First-principles data

When orthorhombic Nb3CAs (Cmcm) is calculated with r2SCAN meta-GGA, the nearest neighbours (Nb–C) is 2.13 Å and the nearest neighbours (Nb–As) is 2.63 Å.